{"formula": "MnRhTe", "sg": "F-43m", "xc": "r2SCAN", "abs(m_spin) on Mn (SOC) [μB]": 4.05, "net spin magnetisation including spin-orbit coupling [μB per formula unit]": 4.11}
{"formula": "Ce4Sb3", "sg": "I-43d", "xc": "r2SCAN+rVV10", "abs(m_spin) on Ce (SOC) [μB]": 1.31, "net spin magnetisation including spin-orbit coupling [μB per formula unit]": 6.90}
{"formula": "K2OsI2Cl4", "sg": "C2/m", "xc": "r2SCAN+rVV10", "abs(m_spin) on Os (SOC) [μB]": 1.08}
{"formula": "BaPdPtO6", "sg": "P312", "xc": "r2SCAN", "abs(m_spin) on Pt (SOC) [μB]": 0.41, "abs(m_spin) on O (SOC) [μB]": 0.17}
{"formula": "Eu2Pt3CuSi4", "sg": "P-4m2", "xc": "r2SCAN", "abs(m_spin) on Eu (SOC) [μB]": 6.64}
{"formula": "Cu3Mn3Te2O16", "sg": "Cm", "xc": "r2SCAN+U", "abs(m_spin) on Mn (SOC) [μB]": 2.63, "net spin magnetisation including spin-orbit coupling [μB per formula unit]": 8.00}
{"formula": "RbPbCrF6", "sg": "P3", "xc": "r2SCAN+U", "abs(m_spin) on Cr (SOC) [μB]": 2.38, "net spin magnetisation including spin-orbit coupling [μB per formula unit]": 3.00}
{"formula": "FeGaIrO6", "sg": "P-31c", "xc": "r2SCAN+U", "abs(m_spin) on Fe (SOC) [μB]": 4.00, "abs(m_spin) on Ir (SOC) [μB]": 0.89}